Calculated properties

compound & system & functional & remark & result \\
\hline
formation of the HCO⁺/CF$_{3}$⁻ ion pair in electron collisions with free CF$_{3}$CHO molecules & parent molecule: trifluoroacetaldehyde & B2GP-PLYP-D3(BJ)//ωB97X-D3(BJ) & not checked against measurements & thermochemical threshold energy at 0 K 9.92 eV \\
h-BN & interstitial hydrogen atom (H$_\text{i}$), at the measured lattice, charge -1, C3v symmetry, atom: the defect's H, with 1 B as neighbours & DFT-r2SCAN & - & single-atom (Einstein) wavenumber (stiffest axis, with all other atoms held) 2484 cm-1; single-atom (Einstein) wavenumber (middle axis, with all other atoms held) 1048 cm-1; single-atom (Einstein) wavenumber (softest axis, with all other atoms held) 1046 cm-1 \\